Simulation summary

Calculations on H2 adsorbed on product state of O-H* + Mo(PhEt)2 → O-Mo(PhEt)(PhEt·H)* on a-Ta₂O₅ at 4.7 OH nm⁻² (1.27 nm² cell) with transition-state theory on HSE06-D3(BJ)//r2SCAN+rVV10 (remark: not checked against measurements; includes a rearrangement of the surface; one patch of a glass that a learned potential made; the precursor's own reaction is doubtful; the slab has a lower form) yield a k_B T² d ln k_des/dT for molecular desorption at 250 °C of 0.11 eV, a log10 of the molecular desorption rate constant in s⁻¹ at 150 °C of 11.6, a log10 of the molecular desorption rate constant in s⁻¹ at 250 °C of 11.9, a log10 of the molecular desorption rate constant in s⁻¹ at 350 °C of 12.1 and a log10 of the molecular desorption rate constant in s⁻¹ at 450 °C of 12.2. With transition-state theory on optB88-vdW//r2SCAN+rVV10, we obtain for tetrakis(dimethylamido)hafnium adsorbed on a full inhibitor layer of aniline (bound by aniline + OH* → C6H6N* + H2O; 4.6 per nm²), less one molecule per cell, on hydroxyl-covered (1̄11) face of monoclinic-phase HfO₂ with 2.3 singly coordinated and 2.3 bridging OH species per nm² (1.31 nm² cell) (remark: not checked against measurements; with estimated vibrations) a k_B T² d ln k_des/dT for molecular desorption at 250 °C of 0.84 eV, a log10 of the molecular desorption rate constant in s⁻¹ at 150 °C of 9.1, a log10 of the molecular desorption rate constant in s⁻¹ at 250 °C of 11.0 and a log10 of the molecular desorption rate constant in s⁻¹ at 350 °C of 12.3. With transition-state theory on rev-vdW-DF2//r2SCAN+rVV10, we obtain for tricarbonyl(trimethylenemethane)ruthenium adsorbed on a full inhibitor layer of (dimethylamino)dimethyl(octyl)silane (bound by SiMe2(nOct)(NMe2) → SiC12H28N* + ½ H2; 1.9 per nm²) on bare Ru(0001) (1.57 nm² cell) (remark: not checked against measurements; it binds more strongly between the inhibitors; with estimated vibrations) a k_B T² d ln k_des/dT for molecular desorption at 250 °C of 0.72 eV, a log10 of the molecular desorption rate constant in s⁻¹ at 150 °C of 9.0, a log10 of the molecular desorption rate constant in s⁻¹ at 250 °C of 10.6 and a log10 of the molecular desorption rate constant in s⁻¹ at 350 °C of 11.7. Calculations on bis(ethylcyclopentadienyl)ruthenium adsorbed on a full inhibitor layer of butanethiol (bound by BuSH + NH2* → C4H9S* + NH3; 3.4 per nm²) on silicon (100)-(2×1) surface in which every dimer carries one NH₂ group and one hydrogen atom (NH₂ always on the same side of the row) (1.18 nm² cell) with transition-state theory on r2SCAN+rVV10 (remark: not checked against measurements; with estimated vibrations) yield a k_B T² d ln k_des/dT for molecular desorption at 250 °C of 0.57 eV, a log10 of the pre-exponential factor for molecular desorption in s⁻¹ at 250 °C of 18.2, a log10 of the molecular desorption rate constant in s⁻¹ at 150 °C of 11.4 and a log10 of the molecular desorption rate constant in s⁻¹ at 250 °C of 12.7.